Computed values

| compound | space group | system | functional | remark | E_surf [J/m^2] |
|---|---|---|---|---|---|
| tetragonal W5Mo | P4/mmm | (101) slab, film 12.0 angstroms in thickness | r2SCAN+SOC | - | 3.99 |
| orthorhombic Co2NiAgAl4 | Cmmm | (100) slab, film 15.1 angstroms in thickness | LDA | doubtful: it includes the strain energy of another functional's geometry | 2.12 |
| tetragonal CaZn2Al2 | P4/nmm | (110) slab, film 6.2 angstroms in thickness | OFR2 | doubtful: it includes the strain energy of another functional's geometry | 1.11 |
| trigonal Ag5Cu4 | P-3m1 | (10-11) slab, film 9.5 angstroms in thickness | EAM (force field) | - | 0.97 |